Calculated properties

LiZn3 (I4/mmm) (keeping the LiCu3 lattice) was studied in AM05, where its electronic DOS in a window of about ±0.2 eV centered on the Fermi energy equals 0.210 states/eV per atom and its avg. Fermi velocity vF equals 11.92 10⁵ m/s.
Ni3Ga2Sn2 (Cm) (uniaxial strain ∥ [100]: -1%) was studied in PW91, where its electronic DOS in a window of about ±0.2 eV centered on the Fermi energy equals 0.480 states/eV per atom.
tantalum mononitride (P63/mmc) was studied in GGA-PBEsol, where its electronic DOS in a window of about ±0.2 eV centered on the Fermi energy equals 0.260 states/eV per atom.
Within PBE+D3(BJ), SbVSe4 (P-6m2) is found to have an electronic DOS in a window of about ±0.2 eV centered on the Fermi energy of 0.422 states/eV per atom, a spin polarisation in the vicinity of the Fermi level of -22.38 % and a maximum spin magnetic moment on a single atom of 0.972 μB.
Within GGA-PBEsol, PbSi3C2Ge2 (R3m) (remark: doubtful) is found to have an electronic DOS in a window of about ±0.2 eV centered on the Fermi energy of 0.222 states/eV per atom.
Au3Sn (Pm-3m) was studied in GGA-PBEsol, where its electronic DOS in a window of about ±0.2 eV centered on the Fermi energy equals 0.364 states/eV per atom, its Voigt–Reuss–Hill shear modulus equals 5.72 GPa, its aggregate Young's modulus Y (VRH) equals 16.91 GPa, its stiffness matrix element C11 equals 144.8 GPa, its stiffness matrix element C12 equals 119.6 GPa and its stiffness matrix element C44 equals 3.15 GPa.
Within GGA-PBEsol, Fe2CoPt3Ni2 (Pmm2) (+1.5% biaxial strain in the (001) plane, other dimensions held) (remark: doubtful) is found to have an electronic DOS in a window of about ±0.2 eV centered on the Fermi energy of 0.783 states/eV per atom, a spin polarisation in the vicinity of the Fermi level of -53.17 % and a strain energy of 8.969 meV/atom.
NbWS4 (Cm) was studied in GGA-PBE, where its electronic DOS in a window of about ±0.2 eV centered on the Fermi energy equals 0.438 states/eV per atom.
Within GGA-PBE, NaCuSn (P63/mmc) is found to have an electronic DOS in a window of about ±0.2 eV centered on the Fermi energy of 0.374 states/eV per atom.
niobium subcarbide (P-3m1) was studied in GGA-PBE, where its electronic DOS in a window of about ±0.2 eV centered on the Fermi energy equals 0.456 states/eV per atom and its avg. Fermi velocity vF equals 2.977 10⁵ m/s.
Within GGA-PBEsol, NiCoSi4 (R-3m) (at 1.5 GPa) is found to have an electronic DOS in a window of about ±0.2 eV centered on the Fermi energy of 0.177 states/eV per atom.
PbTiCSn (Pmm2) (under an applied pressure of 3 GPa) was studied in LDA, where its electronic DOS in a window of about ±0.2 eV centered on the Fermi energy equals 0.547 states/eV per atom.
Pd2Ge (P63/mmc) (under an applied pressure of 10 GPa) was studied in GGA-PBE, where its electronic DOS in a window of about ±0.2 eV centered on the Fermi energy equals 0.495 states/eV per atom.
Within r²SCAN, gray tin (tin) ((111) plane strained biaxially by -0.5%) is found to have an electronic DOS in a window of about ±0.2 eV centered on the Fermi energy of 0.018 states/eV per atom.
Within LDA, Au2In (P63/mmc) is found to have an electronic DOS in a window of about ±0.2 eV centered on the Fermi energy of 0.249 states/eV per atom.
Ba2PbSnO6 (P4/mmm) (+1% uniaxial strain along [110]) was studied in r²SCAN+D3(BJ) (remark: doubtful: the average over energy may be far from the value at the Fermi level itself, and can even change the other way), where its electronic DOS in a window of about ±0.2 eV centered on the Fermi energy equals 0.188 states/eV per atom.